DFT results

compound	space group	case	functional	remark	result
TiWAl6	C2/m, monoclinic	neutral tungsten antisite on the aluminum site (next to 8 Al, 1 Ti and 3 W), 24-atom simulation cell	AM05	-	N(E) within ~0.4 eV of E_F 0.489 states/eV per atom
TiTaNbC3	P3m1, trigonal	-	optB86b-vdW	-	N(E) within ~0.4 eV of E_F 0.336 states/eV per atom
AcH2	Fm-3m, cubic	-	r2SCAN+D3(BJ)-ATM	-	N(E) within ~0.4 eV of E_F 0.274 states/eV per atom
Ti3Co3Ge2Si	P3	Pb substituting for Ge (next to 6 Co and 3 Ti), 1 in 6	DFT (LDA)	-	N(E) within ~0.4 eV of E_F 0.739 states/eV per atom
BaSc4Si3	P4/mmm, tetragonal	-	DFT (LDA)	-	N(E) within ~0.4 eV of E_F 0.754 states/eV per atom
SnCdSe2	P4/mmm, tetragonal	-	TPSS	-	N(E) within ~0.4 eV of E_F 0.174 states/eV per atom
pyrite-type PtSb2	-	lead dopant on an antimony site, with 6.25% lead	DFT-r2SCAN	-	N(E) within ~0.4 eV of E_F 0.233 states/eV per atom
HfSTe	P3m1, trigonal	iodine dopant on a sulfur site, 1 of 9 replaced	optB88-vdW	doubtful	N(E) within ~0.4 eV of E_F 0.233 states/eV per atom
TaMoCo4	F-43m, cubic	-	DFT-r2SCAN	-	N(E) within ~0.4 eV of E_F 1.536 states/eV per atom
Pt4S3Se5	P3m1	-	DFT-r2SCAN	doubtful	N(E) within ~0.4 eV of E_F 0.172 states/eV per atom
MnAl12	Im-3	Ni substituting for Al, 1 in 24	DFT-PBEsol	-	N(E) within ~0.4 eV of E_F 0.405 states/eV per atom
TaWMo	I4mm, tetragonal	niobium dopant on a tungsten site, with 20% niobium	PBE+SOC	-	N(E) within ~0.4 eV of E_F 0.514 states/eV per atom
ZrBe	C2/m, monoclinic	-	DFT-PBE	-	N(E) within ~0.4 eV of E_F 0.672 states/eV per atom; free-carrier plasma energy averaged over all directions 3.441 eV; ⟨ρλ⟩ (orientational average) 15.27 10⁻¹⁶ Ω m²
D019 NbCo3	-	titanium dopant on a niobium site, 1 of 6 replaced	DFT (LDA)	doubtful: the average over energy may be far from the value at the Fermi level itself, and can even change the other way	N(E) within ~0.4 eV of E_F 1.285 states/eV per atom
TaWMo2S8	Pmm2, orthorhombic	chlorine dopant on a sulfur site (next to 1 Mo and 2 W), 1 of 16 replaced	rVV10	-	N(E) within ~0.4 eV of E_F 0.347 states/eV per atom
Sn2Si4C5Ge	Pm	neutral Li interstitial, 24-atom cell	DFT-r2SCAN	-	N(E) within ~0.4 eV of E_F 0.102 states/eV per atom
TaWS2Se2	P3m1	-	PW91	-	N(E) within ~0.4 eV of E_F 0.347 states/eV per atom
Nb8C5N	Cmmm, orthorhombic	-	DFT-PBEsol	-	N(E) within ~0.4 eV of E_F 0.417 states/eV per atom
TcNi	P4/mmm, tetragonal	-	AM05	-	N(E) within ~0.4 eV of E_F 1.160 states/eV per atom; free-carrier plasma energy averaged over all directions 7.316 eV; ab-plane unscreened plasma frequency 7.642 eV; unscreened plasma frequency along c 6.615 eV; ⟨ρλ⟩ (orientational average) 4.539 10⁻¹⁶ Ω m²; ρ_0λ within the basal plane 4.427 10⁻¹⁶ Ω m²
B2 IrAl	Pm-3m	Sn substituting for Al, 1 in 16	DFT-PBEsol	doubtful	N(E) within ~0.4 eV of E_F 0.355 states/eV per atom
ZrMoTe4	P-6m2, hexagonal	bromine dopant on a tellurium site (next to 3 Mo), with 6.25% bromine	rev-vdW-DF2	-	N(E) within ~0.4 eV of E_F 0.531 states/eV per atom
Pt4GeSi	C2/m	neutral Pt-on-Si antisite, 24-atom cell	DFT-PBEsol	-	N(E) within ~0.4 eV of E_F 0.388 states/eV per atom
TaMoSe4	-	neutral tantalum vacancy in a sheet, 36-atom simulation cell	DFT-r2SCAN	-	N(E) within ~0.4 eV of E_F 0.350 states/eV per atom
ordered TaSi0.5Ge0.5	Pmm2, orthorhombic	neutral tantalum antisite on the germanium site, 32-atom simulation cell	DFT-r2SCAN	-	N(E) within ~0.4 eV of E_F 0.402 states/eV per atom
In5Ga2Sb7	R3m, rhombohedral	tellurium dopant on an antimony site (site 6 of 7), with 14.3% tellurium	DFT-r2SCAN	doubtful	N(E) within ~0.4 eV of E_F 0.200 states/eV per atom
Zr4Al2CN	P-3m1, trigonal	-	DFT-PBEsol	-	N(E) within ~0.4 eV of E_F 0.376 states/eV per atom
LiCo6P4	P-6m2, hexagonal	tellurium dopant on a phosphorus site (9-fold site), with 25% tellurium	DFT-r2SCAN	-	N(E) within ~0.4 eV of E_F 0.616 states/eV per atom
PdNiGeSi	Pm	neutral Ni vacancy (site 2 of 2), 32-atom cell	DFT-r2SCAN	-	N(E) within ~0.4 eV of E_F 0.270 states/eV per atom
Pd4Se3O	I-42m, tetragonal	-	DFT-PBEsol	doubtful	N(E) within ~0.4 eV of E_F 0.431 states/eV per atom
Ni4GeSi	Pmn21	-	DFT (LDA)	-	N(E) within ~0.4 eV of E_F 0.441 states/eV per atom
Fe	Fm-3m, cubic	-	DFT-PBE	doubtful	N(E) within ~0.4 eV of E_F 1.608 states/eV per atom
HfPtSi2	Pmn2_1, orthorhombic	neutral silicon antisite on the platinum site, 32-atom simulation cell	DFT-r2SCAN	-	N(E) within ~0.4 eV of E_F 0.337 states/eV per atom